Computed values

formula  space group  system  theory  remark  result
(110) surface of molybdenum with a 2×1 superstructure of oxygen in threefold hollows at half-monolayer coverage  -  Si atom (bonded to 2 C and 2 N, and to O of the surface) of intact adsorbed SiMe2(NMe2)2, areal coverage of 0.89 per square nanometer  PBEsol ΔSCF on r2SCAN+rVV10 geometries  its lab check passed, but had no case like this  core-level Si 2p3/2 binding energy (from the Fermi level, calibrated to one measured line) 101.22 eV
HZO  #7  Cu-for-Hf substitution, polar orthorhombic phase, Hf and Zr in alternate (001) planes, charge +1, spin 2, about C1 symmetry, nucleus: Hf with 7 O at 2.09 to 2.21 Å, 3.82 Å from the atom with the most spin  DD-PBE0 on HSE06 geometries  this charge is never the stable one; a lower, rearranged state exists  net spin on the atom (in its Voronoi cell) -0.013 electrons
t-HfO2:Pr (P42/nmc) with 12.5% Pr on the cation sublattice and 3.12% charge-compensating V_O on the O sublattice  -  stress-free, Hf28Pr4O62 SQS supercell, one configuration  DFT-LDA  the same calculation in r2SCAN+rVV10 missed its lab check; the cell is held, and may deform if free  mean static permittivity (at fixed strain) 37.4; lowest principal static permittivity (at fixed strain) 25.3; middle principal static permittivity (at fixed strain) 33.1; highest principal static permittivity (at fixed strain) 53.8
the reaction MoO2I* → MoO2* + I* on Si-terminated tetragonal MoSi2(112)  -  -  r2SCAN+rVV10//rev-vdW-DF2  the same calculation in rev-vdW-DF2 missed its lab check; the surface itself rearranges  activation barrier from the adsorbed reactant 0.08 eV
α-quartz silica  -  vacancy–C defect pair (v_Si–C_Si), charge -3, spin 1/2, about C1 symmetry, nucleus: O with 2 Si at 1.60 to 1.62 Å, part of the defect, 3.67 Å from the atom with the most spin  r2SCAN on HSE06 geometries  HSE06, which gave the structure, may spread the hole too far  quadrupole coupling eQVzz/h of ¹⁷O -5.51 MHz; net spin on the atom (in its Voronoi cell) 0.000 electrons
gaseous SiHFBrI  -  name: bromofluoroiodosilane  ωB97X-D3(BJ)  -  zero-point energy 0.388 eV; lowest harmonic wavenumber 103 cm-1; highest harmonic wavenumber 2328 cm-1
amorphous In-Ga-Zn-O (In:Ga:Zn = 5:1:6)  -  O atom (bonded to 1 In and 3 Zn; 3.86 Å from the defect) at interstitial H (charge +1; as a hydroxyl; nearest metals In at 2.5 Å, In at 2.7 Å, In at 2.7 Å, Zn at 2.8 Å and Zn at 3.0 Å)  DFT (r2SCAN)  not checked against measurements; a learned potential made the glass; without the cell's charged background, about 0.2 eV higher per unit of positive charge; with the core hole its sign may differ  initial-state O 1s binding-energy shift (relative to its element's mean in the defect-free film) -0.30 eV; initial-state O 1s binding-energy shift (relative to the same atom without the defect) -0.04 eV
amorphous WO3 with 4.1 OH per nm² (a model of tungsten's native oxide)  -  reaction Hf(NMe2)4 → HfC8H24N4(H2)* (in which the surface's O-H bond parts, with what it took from the surface in brackets; Hf(NMe2)4 = tetrakis(dimethylamido)hafnium), 1.46 nm² cell  HSE06-D3(BJ)//r2SCAN+rVV10  not checked against measurements; one patch of a glass that a learned potential made  reaction energy (from the separated reactants to the adsorbed products) -3.72 eV
otherwise H-covered Si(111)  -  band of the symmetric Si-Cl stretch of Cl bonded to Si (mixed with the Si-Si stretch of SiH bonded to two Cl and Si; one mode per cell) at the reacting site after the step SiH2Cl2(g) → SiHCl2* + H* (at two neighbouring top atoms (bare Si and bare Si)), 1.2 nm² cell  r2SCAN+rVV10  not checked against measurements; this method's intensities are noisy on Si and Ge, and weak ones by twofold or more; the product may have lower forms  infrared intensity (per cell, field normal to the surface) 21 km/mol
the aqueous equilibrium [Pt(OH)3(H2O)]⁻ ⇌ [Pt(OH)4]²⁻ + H⁺  -  -  PBE0-D3(BJ)/SMD//B3LYP-D4 with no outer waters and a literature proton hydration energy  the same calculation in ωB97M-V/SMD missed its lab check; the method's mean absolute error on like measurements is 4.1 log units  pKa at 25 °C 13.4
IGZO  #10  vacancy–Li defect pair (v_In–Li_Zn), ordered-cation cell, In site, coordination number 6 (O), d_avg = 2.19 Å, M = 2 μB (q = -2), M = 1 μB (q = -3)  DD-r2SCAN  one charge is never the lowest (negative U); the pair isn't bound at some charges; such barriers missed their lab check, and real ones can be far lower  classical capture barrier from the configuration-coordinate curves (electron capture at charge -2) 0.08 eV; Marcus capture barrier (electron capture at charge -2) 0.10 eV; Marcus capture barrier (hole capture at charge -3) 0.16 eV
amorphous In-Ga-Zn oxide (In:Ga:Zn = 2:1:3)  -  Zn atom (neighbours O at 1.90, 1.96, 1.99 and 2.02 Å; nearest metal Zn at 2.83 Å), defect-free, quenched sample 2  r2SCAN ΔSCF  not checked against measurements; a learned potential made the glass  core-level Zn 2p binding-energy shift (relative to its element's mean in the defect-free film) 0.06 eV
gas-phase reaction SiMe3(OEt) + NH3 → SiMe3(NH2) + EtOH  -  -  transition-state theory on CCSD(T)//PBE0-D3(BJ)  not checked against measurements; the barrier from the reactants' complex may be much higher  log10 of the rate per molecule in s⁻¹ under 100 Pa of the co-reactant (200 °C) -14.7; log10 of the rate per molecule in s⁻¹ under 100 Pa of the co-reactant (300 °C) -11.7; log10 of the rate per molecule in s⁻¹ under 100 Pa of the co-reactant (400 °C) -9.7
isolated Sn⁰–Os⁰ atom pair  -  lowest state found, positive when the dipole vector (− to +) points toward Os  scalar-relativistic r2SCAN  -  dipole moment (0.9 Å apart) 0.02 D; dipole moment (1 Å apart) 0.63 D; dipole moment (1.1 Å apart) 0.68 D; dipole moment (1.2 Å apart) 0.51 D; dipole moment (1.3 Å apart) 0.25 D; dipole moment (1.4 Å apart) -0.17 D
the gas-phase dissociative ionization e⁻ + SiEtF2 → SiF2⁺ + C2H5 + 2 e⁻  -  -  ωB97M-V//ωB97X-D3(BJ)  not checked against measurements  thermochemical threshold energy at 0 K 12.24 eV
reaction Ru(cymene)(tmm)(g) + 28 N2O(g) → Ru(s) + 14 CO2(g) + 10 H2(g) + 28 N2(g)  -  cymene: p-cymene, tmm: trimethylenemethane  rev-vdW-DF2  this method missed its lab check, putting depositions too far uphill  electronic reaction energy -62.26 eV; reaction free energy with each gas at 1 bar (200 °C) -80.58 eV; reaction free energy with each gas at 1 bar (300 °C) -83.76 eV; reaction free energy with each gas at 1 bar (400 °C) -87.01 eV